First-principles data

| formula | space group | functional | remark | energy relative to the composition-weighted average of La$_6$SbBi$_5$ and La$_6$SbAs$_5$ in their C2/m forms [meV/atom] |
|---|---|---|---|---|
| La$_6$SbBi$_2$As$_3$ | #5 | vdW-DF2 | doubtful: it includes the strain energy of another functional's geometry | 25.29 |